First-principles data

Formula & System & Method & Remark & Result \\
\hline
InGaZnO4 (amorphous, quench rate = 3 K/ps) & Ga atom (bonded to 5 O at 1.89 to 2.14 Å), defect-free quenched configuration #1 & r2SCAN with semicore states & such values missed their lab check; a learned potential made the glass & quadrupole coupling C_Q of ⁷¹Ga 10.9 MHz \\
amorphous 1:3:2 indium-gallium-zinc oxide & Ga atom (bonded to 4 O at 1.83 to 1.87 Å), defect-free quenched configuration #1 & LAK on r2SCAN geometries & such values missed their lab check; a learned potential made the glass & quadrupole coupling C_Q of ⁷¹Ga 26.3 MHz \\
amorphous Ga2O3 & Ga atom (with a share of the trapped electrons; neighbours O at 1.84, 1.90 and 1.96 Å; nearest metal Ga at 2.46 Å; 4.71 Å from the defect) at an O vacancy holding one H (charge -1; as H on metal; the missing O was bonded to 3 Ga; nearest metals Ga at 1.7 Å, Ga at 1.8 Å, Ga at 2.5 Å, Ga at 3.0 Å and Ga at 3.7 Å) & r²SCAN & such values missed their lab check; a learned potential made the glass; metals trap two of the electrons, and in HSE06 such forms are almost never as stable as charge +1 & quadrupole coupling C_Q of ⁷¹Ga 28.2 MHz; field-gradient asymmetry η 0.61 \\